r2SCAN run on Hf3ZrO8 [P-4m2] finished: lattice constant a = 3.571 Å, lattice constant c = 10.37 Å, density = 9.472 g/cm³, mean distance to the nearest neighbour = 2.058 Å